DFT results

slab model of the antipolar orthorhombic Pbca HfO₂ (211) surface (free-standing, 5 cation layers), indexed on a 10.0 × 5.2 × 5.0 Å cell, at +1.5% biaxial strain, bare by r2SCAN+rVV10 (remark: not checked against measurements) → separation of cation layers 1 and 2 (layer 1 outermost, mean of the two faces) 2.904 Å, separation of cation layers 2 and 3 (layer 1 outermost, mean of the two faces) 2.900 Å
slab model of the antipolar orthorhombic Pbca ZrO₂ (211) surface (free-standing, 5 cation layers), indexed on a 10.1 × 5.3 × 5.1 Å cell, at +1.5% biaxial strain, bare by r2SCAN+rVV10 (remark: not checked against measurements) → separation of cation layers 1 and 2 (layer 1 outermost, mean of the two faces) 2.930 Å, separation of cation layers 2 and 3 (layer 1 outermost, mean of the two faces) 2.926 Å